Calculated properties

When InRh₂CoB [P4/mmm] is calculated with r2SCAN meta-GGA, the CIELAB lightness L* is 80, the CIE a* is 1, the b* coordinate in CIELAB colour space is 9 and the chroma C* is 9.